DFT results

B3 BeTe by DD-r²SCANH → calculated smallest direct gap 4.814 eV; vs observed: smallest direct gap 4.1 eV (zinc blende, 300 K, optical reflection)
Ag4S3O3 in P1, +2% biaxial strain in the (100) plane, other dimensions held by r²SCANh (remark: doubtful) → calculated smallest direct gap 0.825 eV
CO2 in C2221 by N12-SX → calculated smallest direct gap 9.488 eV
CaMg2Se3 in P-3m1, in the CaMg2S3 lattice by HSE06 → calculated smallest direct gap 3.961 eV
Mg2Zn2SeTe3 in Cm by HSE06 → calculated smallest direct gap 2.231 eV
zinc-blende ZnS in F-43m, -1% isotropic strain within the (111) plane by LDA → calculated smallest direct gap 1.925 eV; vs observed: unstrained ZnS (zinc blende, F-43m): band gap 3.68 eV (direct, bulk)
Mg3Zn3S4Se2 in P3m1, on the lattice of Cd3Zn3S4Se2 by HSE06 → calculated smallest direct gap 2.625 eV
Ga4Te3Se3 in P1 by HSE06 → calculated smallest direct gap 2.053 eV
InAlPAs in Pmm2 by rVV10 → calculated smallest direct gap 0.686 eV
CsCdTlCl6 in P312 by r²SCAN+rVV10 → calculated smallest direct gap 2.918 eV
InGaAl2O6 in R-3, +1% uniaxial strain along [0001], other dimensions held by HSE06 → calculated smallest direct gap 5.138 eV
AgAuAl2O4 in P-6m2, +2% uniaxial strain along [0001] by HSE06 → calculated smallest direct gap 2.909 eV